First-principles data

formula, space group, method, average plasma frequency [eV]
Sc2Fe2Ge2C, C2/m, "r2SCAN, from the Fermi surface", 2.52
Bi3Se4, R-3m, "r2SCAN, from the Fermi surface", 2.90
antiperovskite Mn3InN, Pm-3m, "r2SCAN, from the Fermi surface", 4.32
Ta5Ge3, I4/mcm, "r2SCAN, from the Fermi surface", 2.49